orthorhombic MnTeO3 in Pnma by r2SCAN+U (remark: without LO-TO splitting) -> maximum zone-center phonon frequency (no LO-TO splitting) 706 cm^-1
MgTeO3·6H2O in R3 by r2SCAN+rVV10 (remark: without LO-TO splitting) -> maximum zone-center phonon frequency (no LO-TO splitting) 3431 cm^-1